transition-state theory on HSE06-D3(BJ)//r2SCAN+rVV10 gives the reaction Mo(CO)6 → Mo(CO)5* + CO at a full inhibitor layer of trimethoxy(phenyl)silane (bound by SiPh(OMe)3 + H* → SiC8H11O2* + CH4O; 2.1 per nm²) on a-SiO2 with a surface OH coverage of 4.1 per nm² (lateral cell area 1.45 nm², under 10 Pa of gas) (remark: not checked against measurements; from a constrained structure, not a true saddle; one patch of a glass that a learned potential made; the slab has a lower form; with estimated vibrations) a lg(r_net / s⁻¹) per site, competing pathways excluded, T = 150 °C of -17.8, a lg(r_net / s⁻¹) per site, competing pathways excluded, T = 250 °C of -14.5 and a lg(r_net / s⁻¹) per site, competing pathways excluded, T = 350 °C of -12.2.
transition-state theory on r2SCAN+rVV10 gives the reaction MoCl5 → MoCl4* + Cl* at a full inhibitor layer of (dimethylamino)trimethylsilane (bound by SiMe3(NMe2) → SiC4H12N* + CH3*; 0.9 per nm²) on bare amorphous Al2O3 (1.11 nm² cell, gas at 10 Pa) (remark: not checked against measurements; an unconfirmed saddle; one patch of a glass that a learned potential made; the product can fall back, so it assumes a further step that takes 1 s; with estimated vibrations) a lg(r_net / s⁻¹) per site, competing pathways excluded, T = 250 °C of 0.4, a lg(r_net / s⁻¹) per site, competing pathways excluded, T = 400 °C of -2.8 and a lg(r_net / s⁻¹) per site, competing pathways excluded, T = 550 °C of -4.9.
transition-state theory on rev-vdW-DF2//r2SCAN+rVV10 predicts that the reaction [C6H13S]* + Hf(NMe2)4 → NMe2* + [C6H13S]Hf(NMe2)3 (Hf(NMe2)4 = tetrakis(dimethylamido)hafnium) at a full inhibitor layer of hexanethiol (bound by HexSH → C6H13S* + ½ H2; 6.1 per nm²) on W(110) (clean surface) (lateral cell area 1.48 nm², under 10 Pa of gas) (remark: not checked against measurements; from a constrained structure, not a true saddle; the final products' energy is unknown; with estimated vibrations) has a lg(r_net / s⁻¹) per site, competing pathways excluded, T = 150 °C of -144.8, a lg(r_net / s⁻¹) per site, competing pathways excluded, T = 250 °C of -118.5 and a lg(r_net / s⁻¹) per site, competing pathways excluded, T = 350 °C of -100.5.
transition-state theory on r2SCAN+rVV10 gives the reaction RuO4 → RuO4* (in which the surface's Si-N bond parts) at a full inhibitor layer of octylphosphonic acid (bound by OctPO3H2 + NH2* → PC8H18O3* + NH3; 4.3 per nm²) on amorphous Si3N4 with 4.3×10¹⁴ cm⁻² NH2 and 4.3×10¹⁴ cm⁻² NH (lateral cell area 1.16 nm², under 10 Pa of gas) (remark: not checked against measurements; from a constrained structure, not a true saddle; its edge-sharing tetrahedra may be unusually reactive; one patch of a glass that a learned potential made; the final products' energy is unknown; the slab has a lower form; with estimated vibrations) a lg(r_net / s⁻¹) per site, competing pathways excluded, T = 150 °C of -57.4, a lg(r_net / s⁻¹) per site, competing pathways excluded, T = 250 °C of -46.3 and a lg(r_net / s⁻¹) per site, competing pathways excluded, T = 350 °C of -38.7.
transition-state theory on r2SCAN+rVV10 predicts that the reaction Hf(NMe2)4 → C8H23HfN4* + H* (by C-H scission; Hf(NMe2)4 = tetrakis(dimethylamido)hafnium) at a full inhibitor layer of acetic acid (bound by AcOH → C2H3O2* + ½ H2; 6.7 per nm²) on Cu(111) (clean surface) (lateral cell area 1.48 nm², under 10 Pa of gas) (remark: not checked against measurements; assumes that the H is carried off; the inhibitors move aside, over an unknown barrier; with estimated vibrations) has a lg(r_net / s⁻¹) per site, competing pathways excluded, T = 150 °C of -12.0, a lg(r_net / s⁻¹) per site, competing pathways excluded, T = 250 °C of -10.8 and a lg(r_net / s⁻¹) per site, competing pathways excluded, T = 350 °C of -9.9.
transition-state theory on optB88-vdW//r2SCAN+rVV10 gives the reaction Ru(C6H6)(chd) → C12H13Ru* + H* (by C-H scission; Ru(C6H6)(chd) = (benzene)(1,3-cyclohexadiene)ruthenium) at a full inhibitor layer of butanethiol (bound by BuSH → C4H9S* + ½ H2; 5.7 per nm²) on Ru(0001) (clean surface) (lateral cell area 1.57 nm², under 10 Pa of gas) (remark: not checked against measurements; a surface atom is drawn up, over an unknown barrier; from a constrained structure, not a true saddle; the final products' energy is unknown; with estimated vibrations) a lg(r_net / s⁻¹) per site, competing pathways excluded, T = 150 °C of -75.5, a lg(r_net / s⁻¹) per site, competing pathways excluded, T = 250 °C of -61.3 and a lg(r_net / s⁻¹) per site, competing pathways excluded, T = 350 °C of -51.6.
transition-state theory on optB88-vdW//r2SCAN+rVV10 predicts that the reaction MoF6 → MoF6* (between the inhibitors) at a full inhibitor layer of aniline (bound by aniline → C6H6N* + ½ H2; 4.5 per nm²), less one molecule per cell, on pristine TiN(100) (lateral cell area 1.78 nm², under 10 Pa of gas) (remark: not checked against measurements; from a constrained structure, not a true saddle; the adsorbed precursor is ionized, so this holds only at about one per cell; the top may be a constrained point on the way into the layer; with estimated vibrations) has a lg(r_net / s⁻¹) per site, competing pathways excluded, T = 250 °C of 4.2, a lg(r_net / s⁻¹) per site, competing pathways excluded, T = 400 °C of 4.1 and a lg(r_net / s⁻¹) per site, competing pathways excluded, T = 550 °C of 4.1.
transition-state theory on r2SCAN+rVV10 gives the reaction O-H* + Ru(EtCp)2 → O-Ru(EtCp)* + EtCpH (Ru(EtCp)2 = bis(ethylcyclopentadienyl)ruthenium) at a full inhibitor layer of ethanol (bound by EtOH + OH* → C2H5O* + H2O; 5.9 per nm²) on a-HfO2 with a surface OH coverage of 6.7 per nm² (lateral cell area 1.19 nm², under 10 Pa of gas) (remark: not checked against measurements; from a constrained structure, not a true saddle; one patch of a glass that a learned potential made; the final products' energy is unknown; with estimated vibrations) a lg(r_net / s⁻¹) per site, competing pathways excluded, T = 150 °C of -74.4, a lg(r_net / s⁻¹) per site, competing pathways excluded, T = 250 °C of -60.5 and a lg(r_net / s⁻¹) per site, competing pathways excluded, T = 350 °C of -51.1.
transition-state theory on rev-vdW-DF2//r2SCAN+rVV10 gives the reaction Mo(PhEt)2 → C16H19Mo* + H* (by C-H scission; Mo(PhEt)2 = bis(ethylbenzene)molybdenum) at a full inhibitor layer of butylphosphonic acid (bound by BuPO3H2 → PC4H10O3* + ½ H2; 5.9 per nm²), less one molecule per cell, on Mo(110) (clean surface) (lateral cell area 1.54 nm², under 10 Pa of gas) (remark: not checked against measurements; a structure isn't fully relaxed; from a constrained structure, not a true saddle; the final products' energy is unknown; the reference layer relaxed to a lower form; with estimated vibrations) a lg(r_net / s⁻¹) per site, competing pathways excluded, T = 150 °C of -55.9, a lg(r_net / s⁻¹) per site, competing pathways excluded, T = 250 °C of -45.6 and a lg(r_net / s⁻¹) per site, competing pathways excluded, T = 350 °C of -38.6.
transition-state theory on HSE06-D3(BJ)//r2SCAN+rVV10 predicts that the reaction C6H11O* + H2 → C6H12O + H* at a full inhibitor layer of 3-hexyne (bound by hexyne + H* → C6H11*; 3.0 per nm²) on m-ZrO2(-111) hydroxylated with 4.5 bridging OH nm⁻² (lateral cell area 1.33 nm², under 10 Pa of gas) (remark: r2SCAN+rVV10 missed its lab check on layers' densities and losses; a higher saddle may lie on the way) has a lg(r_net / s⁻¹) per site, competing pathways excluded, T = 150 °C of -15.8, a lg(r_net / s⁻¹) per site, competing pathways excluded, T = 250 °C of -11.2, a lg(r_net / s⁻¹) per site, competing pathways excluded, T = 350 °C of -8.3 and a lg(r_net / s⁻¹) per site, competing pathways excluded, T = 450 °C of -6.7.
transition-state theory on optB88-vdW//r2SCAN+rVV10 gives the reaction [C5H4N]* + Ru(tmm)(CO)3 → [C5H4N]Ru(tmm)(CO)2* + CO (Ru(tmm)(CO)3 = tricarbonyl(trimethylenemethane)ruthenium) at a full inhibitor layer of pyridine (bound by pyridine → C5H4N* + H*; 3.8 per nm²) on bare C54 TiSi2(001) surface (lateral cell area 1.57 nm², under 10 Pa of gas) (remark: not checked against measurements; from a constrained structure, not a true saddle; the final products' energy is unknown; the slab has a lower form; with estimated vibrations) a lg(r_net / s⁻¹) per site, competing pathways excluded, T = 150 °C of -43.6, a lg(r_net / s⁻¹) per site, competing pathways excluded, T = 250 °C of -35.7 and a lg(r_net / s⁻¹) per site, competing pathways excluded, T = 350 °C of -30.3.